First-principles data

tetragonal SrTiO3 (I4/mcm), Mo on Ti's site, charge 0, spin 1, about C4h symmetry, nucleus: Ti with 6 O at 1.88 to 1.99 Å, 3.9 Å from the atom with the most spin, mean of 2 alike | PBEsol on HSE06 geometries (remark: not checked against measurements; some of the distortion may be the host's own) | e²qQ/h of ⁴⁷Ti -9.49 MHz
anatase TiO2 (I41/amd), vanadium (V, which isn't a vacancy) on Ti's site, charge +2, spin 1/2, about C1 symmetry, nucleus: Ti with 6 O at 1.88 to 2.23 Å, 2.23 Å from the atom with the most spin | DD-PBE0 on HSE06 geometries (remark: not checked against measurements; a lower, rearranged state exists; the sign means little, as η is near 1) | e²qQ/h of ⁴⁷Ti 23.1 MHz
monoclinic zirconium(IV) oxide, fluorine–titanium complex (F_{O}–Ti_{Zr}), charge 0, spin 1/2, on the O site with 3 Zr at a mean 2.09 Å, about C1 symmetry, nucleus: Ti with 6 O at 2.03 to 2.27 Å and 1 F at 2.14 Å, part of the defect and with the most spin | r²SCAN on HSE06 geometries (remark: not checked against measurements) | e²qQ/h of ⁴⁷Ti 47.4 MHz
HfZrO4 (Pc), F on O's site next to Ti on Hf's site, polar orthorhombic phase, Hf and Zr in alternate (001) planes, charge 0, spin 1/2, on the O site with 2 Hf and 1 Zr at a mean 2.11 Å, about C1 symmetry, nucleus: Ti with 6 O at 2.02 to 2.43 Å and 1 F at 2.15 Å, part of the defect and with the most spin | HSE06 hybrid DFT (remark: not checked against measurements) | e²qQ/h of ⁴⁷Ti 49.4 MHz | η 0.38
HfSiO4 (I41/amd), B on Si's site next to Ti on Hf's site, charge 0, spin 1/2, about Cs symmetry, nucleus: Ti with 8 O at 1.98 to 2.28 Å, part of the defect, 2.03 Å from the atom with the most spin | r²SCAN on HSE06 geometries (remark: not checked against measurements; a lower, rearranged state exists) | e²qQ/h of ⁴⁷Ti 34.2 MHz
magnesium monoxide (MgO), gallium–titanium complex (Ga_{Mg}–Ti_{Mg}), charge -1, spin 1, about C2v symmetry, nucleus: Ti with 6 O at 2.16 to 2.28 Å, part of the defect and with the most spin | PBEsol on HSE06 geometries (remark: not checked against measurements) | e²qQ/h of ⁴⁷Ti -38.0 MHz
polar orthorhombic hafnium(IV) oxide (Pca2_1), titanium–hydrogen complex (Ti_{Hf}–H_{i}), charge -2, spin 1/2, about C1 symmetry, nucleus: Ti with 7 O at 2.08 to 2.47 Å, part of the defect and with the most spin | PBEsol on HSE06 geometries (remark: not checked against measurements; the electron may be partly the host's own) | e²qQ/h of ⁴⁷Ti 43.5 MHz
4H-carborundum, phosphorus–titanium complex (P_{C}–Ti_{Si}), 4H polytype, charge 0, spin 1/2, on the quasi-cubic site of C and the quasi-cubic site of Si, about Cs symmetry, nucleus: Ti with 4 C at 1.97 to 2.40 Å, 1 P at 2.36 Å and 1 Si at 2.63 Å, part of the defect and with the most spin | DD-PBE0 on HSE06 geometries (remark: not checked against measurements; not fully relaxed) | e²qQ/h of ⁴⁷Ti -20.0 MHz